RPBE on r2SCAN geometries gives one impact of a neutral 5 eV H atom on Si(100)-(2×1), with one F on each dimer atom (incident along the normal, on a line that passes 1.31 Å from Si 2.5 Å below the top and 0.63 Å from Si 3.9 Å below the top, slab at 0 K, at the moment of the greatest force on the projectile) (remark: not checked against measurements; one trajectory, not a mean) a potential energy with respect to the substrate at rest and the projectile at infinite separation of 4.52 eV.
PBEsol on r2SCAN geometries gives one impact of a neutral 4 eV Xe atom on bare Pt(111) (incident at 45° from the normal, on a line that passes 1.37 Å from Pt at the top and 0.74 Å from Pt at the top, slab at 0 K, at the moment of the greatest force on the projectile) (remark: not checked against measurements; one trajectory, not a mean) a potential energy with respect to the substrate at rest and the projectile at infinite separation of 1.22 eV.
r2SCAN+rVV10 on r2SCAN geometries predicts that one impact of a neutral 15 eV Ar atom on clean Cu(111) (incident along the normal, on a line that passes 0.71 Å from Cu at the top and 1.90 Å from Cu at the top, slab at 0 K, at the moment of the greatest force on the projectile) (remark: not checked against measurements; one trajectory, not a mean) has a potential energy with respect to the substrate at rest and the projectile at infinite separation of 8.72 eV.
RPBE on r2SCAN geometries gives one impact of a neutral 5 eV Ar atom on graphite(0001) surface (configuration of maximum force on the projectile, approach at 60° from perpendicular, extrapolated incoming path passing two first-layer C atoms at 1.74 and 1.03 Å, target temperature 0 K) (remark: not checked against measurements; one trajectory, not a mean) a potential energy with respect to the substrate at rest and the projectile at infinite separation of 1.12 eV.
PBEsol on r2SCAN geometries predicts that one impact of a neutral 25 eV Ar atom on chlorinated monoclinic HfO2(-111), with 2.3 terminal Cl and 6.9 bridging Cl per nm² (incident along the normal, aimed at a point 0.1 Å from the highest atom, which is Cl, on a line that passes 0.07 Å from Cl 2.1 Å above the top and 0.70 Å from Hf 0.2 Å below the top, slab at 0 K, at the moment of the greatest force on the projectile) (remark: not checked against measurements; one trajectory, not a mean) has a potential energy with respect to the substrate at rest and the projectile at infinite separation of 11.99 eV.
RPBE on r2SCAN geometries gives one impact of a neutral 25 eV He atom on clean W(100) (incident along the normal, on a line that passes 1.36 Å from W at the top and 1.23 Å from W 1.5 Å below the top, slab at 0 K, at the moment of the greatest force on the projectile) (remark: not checked against measurements; one trajectory, not a mean) a potential energy with respect to the substrate at rest and the projectile at infinite separation of 16.43 eV.
PBEsol on r2SCAN geometries predicts that one impact of a neutral 25 eV Ar atom on rearranged form of amorphous Si3N4 with NH2 and NH (incident along the normal, aimed at a point 0.1 Å from the highest Si atom, on a line that passes 0.60 Å from H 0.7 Å above the top and 0.66 Å from N at the top, slab at 0 K, at the moment of the greatest force on the projectile) (remark: not checked against measurements; one trajectory, not a mean; a learned potential made the glass) has a potential energy with respect to the substrate at rest and the projectile at infinite separation of 7.15 eV.
RPBE on r2SCAN geometries predicts that one impact of a neutral 15 eV Ar atom on MoS2 monolayer (incident along the normal, aimed at a point 0.1 Å from the middle of the widest gap between the top atoms, on a line that passes 1.73 Å from S at the top and 1.87 Å from S at the top, slab at 0 K, at the moment of the greatest force on the projectile) (remark: not checked against measurements; one trajectory, not a mean) has a potential energy with respect to the substrate at rest and the projectile at infinite separation of 8.90 eV.
r²SCAN gives one impact of a neutral 25 eV Ar atom on bare Si0.5Ge0.5(100), with buckled dimers (p(2×2)) (incident along the normal, aimed at a point 0.1 Å from the highest Si atom, on a line that passes 0.10 Å from Si 0.9 Å below the top and 1.97 Å from Ge 3.1 Å below the top, slab at 0 K, at the moment of the greatest force on the projectile) (remark: not checked against measurements; one trajectory, not a mean) a potential energy with respect to the substrate at rest and the projectile at infinite separation of 12.47 eV.
PBEsol on r2SCAN geometries gives one impact of a neutral 5 eV F atom on rearranged form of amorphous SiO2 with F (incident along the normal, aimed at a point 0.1 Å from the highest Si atom, on a line that passes 0.89 Å from F 0.8 Å above the top and 0.10 Å from Si 0.4 Å below the top, slab at 0 K, at the moment of the greatest force on the projectile) (remark: not checked against measurements; one trajectory, not a mean; a learned potential made the glass) a potential energy with respect to the substrate at rest and the projectile at infinite separation of 1.24 eV.
RPBE on r2SCAN geometries predicts that one impact of a neutral 15 eV Ar atom on bare Mo(110) (incident along the normal, on a line that passes 0.87 Å from Mo at the top and 0.84 Å from Mo 2.1 Å below the top, slab at 0 K, at the moment of the greatest force on the projectile) (remark: not checked against measurements; one trajectory, not a mean) has a potential energy with respect to the substrate at rest and the projectile at infinite separation of 10.30 eV.